Computed values

formula; case; functional; remark; result
Si₃N₄ (amorphous, surface NH₂: 4.3 nm⁻², surface NH: 4.3 nm⁻²); "etch step (*N)Si(OH)3 + H2O(g) + H2O(g) → *NH + H2O(g) + Si(OH)4(g) (H2O breaking the last Si-N back bond, with a second H2O as the proton's relay; once the site has reacted with 2 H2O), reaction site: Si, initial bonds to O: 1.62, 1.64 and 1.64 Å, to N: 1.75 Å, bond broken: 1.75 Å, cell area: 1.16 nm²"; r2SCAN+rVV10; "its edge-sharing tetrahedra may be unusually reactive; one patch of a glass that a learned potential made; one site of one small amorphous model; the surface is metastable, as it has a lower form"; "vacuum-referenced energy of the slab's highest occupied state after reaction and desorption of any volatile product -4.65 eV; vacuum-referenced energy of the slab's lowest unoccupied state after reaction and desorption of any volatile product -0.78 eV; shift in the out-of-plane dipole per cell relative to the pre-step surface (positive toward vacuum, after reaction and loss of any volatile product) 0.43 e Å"
α-cristobalite SiO2(101) with 4.9 single silanols per nm²; "reaction O-Ta(OEt)4* + H2O → O-Ta(OH)(OEt)3* + EtOH (co-reactant's ligand exchange; following O-H* + Ta(OEt)5 → O-Ta(OEt)4* + EtOH; the grafted Ta is bonded to one O and one OH of the surface), 1.63 nm² cell"; r2SCAN+rVV10; -; "vacuum-referenced highest occupied level of the reacted slab once any volatile product has desorbed -6.72 eV; E_LUMO − E_vac of the slab after reaction, with any gaseous byproduct removed -1.52 eV; difference in surface-normal dipole per cell, reacted surface without any gaseous product minus the step's starting surface (positive towards the vacuum) -0.20 e Å"
AlN(112̄0), otherwise clean; "reaction N2H4(g) + H* → N2H3* + H2(g) (exchange with a surface group; the molecule's H atom bonds to the surface group's H atom, and the rest of the molecule stays on the surface) at a surface Al atom, 1.07 nm² supercell"; r2SCAN+rVV10; its k-points omit Γ, so the gap may be too wide; "position of the slab's highest filled level on the vacuum scale prior to the reaction step -5.75 eV; lowest unoccupied energy level of the starting slab with respect to vacuum -2.32 eV; vacuum-referenced highest occupied level of the reacted slab once any volatile product has desorbed -5.37 eV; E_LUMO − E_vac of the slab after reaction, with any gaseous byproduct removed -1.76 eV"
hydroxylated α-Al₂O₃ (0001) with a bridging OH density of 15.3 nm⁻²; "reaction O-H* + O-Zn(OH)* → (O)2Zn* + H2O (condensation; following O-H* + ZnMe2 → O-ZnMe* + CH4 and then O-ZnMe* + H2O → O-Zn(OH)* + CH4; the grafted Zn is bonded to one O and two OH of the surface), 1.37 nm² supercell"; r2SCAN+rVV10; -; "vacuum-referenced highest occupied level of the reacted slab once any volatile product has desorbed -5.60 eV; E_LUMO − E_vac of the slab after reaction, with any gaseous byproduct removed -3.06 eV; difference in surface-normal dipole per cell, reacted surface without any gaseous product minus the step's starting surface (positive towards the vacuum) 0.56 e Å"
Si0.5Ge0.5(100)-(2×1), with one H on each dimer atom; "etch step (*Si)SiH3 → *SiH + SiH2(g) (SiH2 leaving; once the site has reacted with 2 H2), at the Si that starts bonded to H at 1.48, H at 1.49, H at 1.49 and Si at 2.35 Å, whose 1.48 Å bond breaks, whose 2.35 Å bond breaks, 1.22 nm² cell"; r2SCAN+rVV10; "its k-points omit Γ, so the gap may be too wide; may include the relief of strain in an etched pit; one random arrangement of the alloy"; "vacuum-referenced energy of the slab's highest occupied state after reaction and desorption of any volatile product -5.07 eV; vacuum-referenced energy of the slab's lowest unoccupied state after reaction and desorption of any volatile product -3.25 eV"
unpassivated surface of amorphous InGaZnO₄; etch step F2(g) → F (on 1 O) + F (on 2 Zn) (F2 breaking its F-F bond), 1.16 nm² surface cell; r2SCAN+rVV10; one patch of a glass that a learned potential made; "vacuum-referenced highest occupied eigenvalue of the slab prior to the step -7.24 eV; pre-reaction lowest unoccupied energy level of the slab with respect to vacuum -5.32 eV"
Ge(111) with a monolayer of H (one on each outermost Ge atom); etch step (*Ge)GeH2Cl → *GeH + GeHCl(g) (GeHCl leaving), 1.25 nm² surface cell; r2SCAN+rVV10; its k-points omit Γ, so the gap may be too wide; "vacuum-referenced highest occupied eigenvalue of the slab prior to the step -4.93 eV; pre-reaction lowest unoccupied energy level of the slab with respect to vacuum -3.44 eV; vacuum-referenced energy of the slab's highest occupied state after reaction and desorption of any volatile product -4.69 eV; vacuum-referenced energy of the slab's lowest unoccupied state after reaction and desorption of any volatile product -3.20 eV"
Si(110) with a monolayer of H (one on each outermost Si atom); etch step (*Si)(*SiH)2SiH → the surface without it + SiH2(g) (SiH2 leaving, with its neighbour's H), 1.25 nm² surface cell; r2SCAN+rVV10; "for the first to leave a perfect terrace; its k-points omit Γ, so the gap may be too wide"; "vacuum-referenced energy of the slab's highest occupied state after reaction and desorption of any volatile product -5.32 eV; vacuum-referenced energy of the slab's lowest unoccupied state after reaction and desorption of any volatile product -4.08 eV"
amorphous Si₂N₂O terminated with 1.7 NH₂, 3.4 OH and 3.4 NH groups per nm²; etch step (*N)(*O)2Si(NH2) + HF(g) + HF(g) → (*N)(*O)SiF(NH2) + *OH + HF(g) (HF breaking the Si-O back bond, with a second HF as the proton's relay), site: Si, initial bonds: O 1.63 Å, O 1.64 Å, N 1.71 Å, N 1.72 Å, bond broken: 1.63 Å, cell area: 1.18 nm²; r2SCAN+rVV10; "its edge-sharing tetrahedra may be unusually reactive; one patch of a glass that a learned potential made; one site of one small amorphous model; the surface is metastable, as it has a lower form"; "vacuum-referenced energy of the slab's highest occupied state after reaction and desorption of any volatile product -5.76 eV; vacuum-referenced energy of the slab's lowest unoccupied state after reaction and desorption of any volatile product -1.27 eV; shift in the out-of-plane dipole per cell relative to the pre-step surface (positive toward vacuum, after reaction and loss of any volatile product) -0.08 e Å"
clean GaP(110); "reaction Bi(CH3)3(g) → Bi(CH3)2* + CH3* (dissociative adsorption; Bi(CH3)2 goes to the P atom and CH3 to the Ga atom) at two bonded surface atoms (bare Ga and bare P), 1.25 nm² cell"; r2SCAN+rVV10; its k-points omit Γ, so the gap may be too wide; "position of the slab's highest filled level on the vacuum scale prior to the reaction step -5.79 eV; lowest unoccupied energy level of the starting slab with respect to vacuum -3.92 eV"
clean InAs(110) surface; etch step PF3(g) → F (on 1 In) + PF2 (on 1 As) (PF3 breaking its P-F bond), 1.57 nm² surface cell; r2SCAN+rVV10; its k-points omit Γ, so the gap may be too wide; "vacuum-referenced highest occupied eigenvalue of the slab prior to the step -5.40 eV; pre-reaction lowest unoccupied energy level of the slab with respect to vacuum -3.72 eV"
hydroxylated monoclinic HfO2(-111), with 2.3 terminal OH and 2.3 bridging OH per nm²; "reaction O-BCl2* + H2O → O-BCl(OH)* + HCl (co-reactant's ligand exchange; following O-H* + BCl3 → O-BCl2* + HCl; the grafted B is bonded to two O of the surface), 1.31 nm² cell"; r2SCAN+rVV10; the reference surface relaxed to a lower form; "position of the slab's highest filled level on the vacuum scale prior to the reaction step -7.31 eV; lowest unoccupied energy level of the starting slab with respect to vacuum -2.46 eV"
hydroxylated monoclinic ZrO2(-111), with 4.5 bridging OH per nm²; reaction O-H* + MgCp2 → O-Mg(C5H5)* + CpH (first ligand exchange), 1.33 nm² cell; r2SCAN+rVV10; -; "position of the slab's highest filled level on the vacuum scale prior to the reaction step -6.53 eV; lowest unoccupied energy level of the starting slab with respect to vacuum -2.10 eV; change in the slab's outward dipole per supercell on going from the initial surface to the saddle point -0.23 e Å; TS partial charge on the reacting H atom (Hirshfeld partitioning) 0.05 e"
clean AlN(11-20); neutral As atom on N's site, 1.07 nm² cell; r2SCAN+rVV10; its k-points omit Γ, so the gap may be too wide; "highest occupied level of the slab (with As in the third atomic layer, relative to vacuum) -5.40 eV; lowest unoccupied level of the slab (with As in the third atomic layer, relative to vacuum) -2.15 eV; highest occupied level of the slab (with As in the fourth atomic layer, relative to vacuum) -5.38 eV; lowest unoccupied level of the slab (with As in the fourth atomic layer, relative to vacuum) -2.06 eV"
H-covered 4H-SiC(11-20); "reaction CH4(g) + H* → CH3* + H2(g) (exchange with a surface group; the two bonds swap partners) at a surface Si atom, 1.07 nm² cell"; r2SCAN+rVV10; its k-points omit Γ, so the gap may be too wide; "position of the slab's highest filled level on the vacuum scale prior to the reaction step -5.60 eV; lowest unoccupied energy level of the starting slab with respect to vacuum -1.64 eV; vacuum-referenced highest occupied level of the reacted slab once any volatile product has desorbed -5.49 eV"
H-capped 4H-SiC(112̄0); neutral S atom on C's site, 1.07 nm² supercell; r2SCAN+rVV10; "its k-points omit Γ, so the gap may be too wide; the dopant has lost some of that site's bonds"; "E_HOMO − E_vac of the slab with S in the top atomic layer -4.22 eV; E_LUMO of the slab with S in the outermost atomic layer, referenced to the vacuum level -1.91 eV; highest occupied level of the slab (with S in the top atomic layer, without that site's H, relative to vacuum) -3.57 eV; lowest unoccupied level of the slab (with S in the top atomic layer, without that site's H, relative to vacuum) -2.51 eV"
clean TiO₂ anatase (101); etch step CF3I(g) → CF3 (on 1 O and 1 Ti) + I (on 1 Ti) (CF3I breaking its C-I bond), 1.16 nm² surface cell; r2SCAN+rVV10; -; "vacuum-referenced highest occupied eigenvalue of the slab prior to the step -7.85 eV; pre-reaction lowest unoccupied energy level of the slab with respect to vacuum -4.97 eV; μ_⊥(TS) − μ_⊥(initial surface) per cell, positive toward the vacuum -0.02 e Å"
H-covered Si(001)-2×1; neutral Sb atom on Si's site, 2.36 nm² cell; r2SCAN+rVV10; its k-points omit Γ, so the gap may be too wide; "E_HOMO of the slab with Sb in the second atomic layer, referenced to the vacuum level -3.67 eV; E_LUMO of the slab with Sb in the second atomic layer, referenced to the vacuum level -3.57 eV; highest occupied level of the slab (with Sb in the top atomic layer, without that site's H, relative to vacuum) -5.05 eV; lowest unoccupied level of the slab (with Sb in the top atomic layer, without that site's H, relative to vacuum) -3.68 eV"
β-Ga₂O₃(010) with 5.8 terminal (μ1) OH and 5.8 bridging OH per nm²; reaction O-H* + SiH3(NiPr2) → O-SiH3* + HNiPr2 (first ligand exchange), 1.37 nm² supercell; r2SCAN+rVV10; -; "position of the slab's highest filled level on the vacuum scale prior to the reaction step -6.92 eV; lowest unoccupied energy level of the starting slab with respect to vacuum -3.52 eV"